r²SCAN run on ZrVS4, sheet finished: work function = 6.30 eV
GGA-PBEsol run on (100) tetragonal Cu3SbSe4 surface in I-42m, 14.1 Å film (remark: doubtful: the cell's symmetry or starting geometry may have kept it from a lower structure) finished: work function = 5.20 eV
GGA-PBE run on (001) monoclinic FePtSi2 surface in P21, 9.4 Å film (remark: doubtful) finished: work function = 4.89 eV
GGA-PBE run on (100) tetragonal IrCuAl4 surface in I422, 12.1 Å film finished: work function = 4.25 eV
LDA run on (101) tetragonal LaMn2Ge2 surface in I4/mmm, 11.4 Å film finished: work function = 4.70 eV
LDA run on Hf2VSe6 in C2/m, sheet, 1 layer finished: work function = 5.62 eV
r²SCAN run on (11-20) trigonal PdAuCuSn2 surface in P3m1, 6.7 Å film finished: work function = 4.49 eV
GGA-PBE run on (110) face-centered cubic titanium surface, 12.9 Å film finished: work function = 3.08 eV [experiment: Ti (P63/mmc): work function 4.33 eV (approximate)]
PBEsol+D3(BJ) run on cubic gold (Au) in Fm-3m, (111) surface plane, 9.4 Å film finished: work function = 5.29 eV [experiment: work function 5.3 eV (single crystal, (111) face)]
GGA-PBE run on (101) tetragonal BaRu2P2 surface in I4/mmm, 11.4 Å film finished: work function = 4.22 eV
GGA-PBE run on NbIr3, (111) film, about 9 Å thick, with Ni for the outermost Ir finished: work function = 4.65 eV
GGA-PBE run on (11-20) rhombohedral La2CoNi surface in R3m, 6.0 Å film (remark: doubtful: the cell's symmetry or starting geometry may have kept it from a lower structure) finished: work function = 3.06 eV